formula  symmetry  expt.  method  remark  formation enthalpy [eV per atom]
ScCu2O4  I41/a  -  MACE-MPA-0 (machine-learned potential)  -  -1.74
ZnMoO4  I41/a  ZnMoO4 (P-1): formation enthalpy = -1139.7 kJ/mol, or -1.9687 eV/atom  LAK  doubtful: it includes the strain energy of another functional's geometry  -2.06
In2Al2AsSb3  Pmm2  -  HSE06 hybrid DFT  doubtful: it includes the strain energy of another functional's geometry  -0.29
Sc3MgGa2  P4/mmm  -  r2SCAN+D3(BJ)  -  -0.49
MoVP  P-62m  -  MACE-MPA-0 (machine-learned potential)  -  -0.60
MgGaAlSeSTe2  P1  -  WC  doubtful: it includes the strain energy of another functional's geometry  -0.69
Sn5SSe2Te2  I4mm  -  HSE06 hybrid DFT  -  -0.30
GaSc3N3As  P3m1  -  r2SCAN meta-GGA  -  -1.18
In2Se2S  Cm  -  rev-vdW-DF2  -  -0.55
Sn3CdSSe3  R3m  -  DFT (PBEsol)  -  -0.45
TiV5Al2C4  P3m1  -  PET-OMAD-S (machine-learned potential)  -  -0.62
In2Ga2Se3Te  Cm  -  SevenNet-0+D3(BJ) (machine-learned potential)  -  -0.47
OsGaIn  I4mm  -  PET-OMat-S (machine-learned potential)  -  0.16
ZrTaSi2Te2  Imma  -  r2SCAN+rVV10  -  -0.67
Zr3AuN  Pm-3m  -  DFT (PBEsol)  -  -1.08
KLiIn2Se4  I-4  -  PET-OMat-S (machine-learned potential)  doubtful: it relaxed to a cell whose proportions differ from the given one's by over 8%  -0.83